Calculated properties

At the r2SCAN meta-GGA level, a K(i) center in tungsten trioxide in P2_1/c, No. 14 shows a Bader charge on K for defect charge state q = +1 of 0.82 e.